Simulation summary

[RPBE on rescaled r2SCAN geometries] PtAl in P213, free-standing 0.55 nm diameter [100] nanowire, 8 atoms per repeat, as Al4Pt4, 300 K, current along the wire (remark: not checked against measurements; partly reconstructed from the ideal cut): ballistic conductance Gb = 4.96 G₀, ballistic conductance normalised to cross-sectional area = 1.57 ×10¹⁵ S/m², ballistic conductance per unit area relative to bulk = 6.78, (σ/τ)/(σ/τ)_bulk at equal constant τ = 12.4
[LDA] SrZrO3 crystallized in a perovskite lattice, (001) film, -3% epitaxial strain, P21/m phase, pseudocubic a ≤ b, monodomain, at constant strain and T = 0 K (remark: not checked against measurements): lowest principal value of the static dielectric constant κ = 23.5, intermediate principal value of the static permittivity tensor = 28.5, maximum principal static relative permittivity = 50.3
[r2SCAN+rVV10//rev-vdW-DF2] ring-C5 adsorbed on Rh(211), ring-C5: a ring of bare carbon atoms (remark: the same calculation in rev-vdW-DF2 missed its lab check; the surface itself rearranges; the slab's lower magnetic state isn't used): formation energy (reference species: CH4(g), H2(g)) = 9.73 eV
[B2GP-PLYP-D3(BJ)//ωB97X-D3(BJ)] dissociative electron attachment to gas-phase BOI yielding I⁻ and BO (remark: not checked against measurements): Eth (thermochemical, 0 K) = 0.68 eV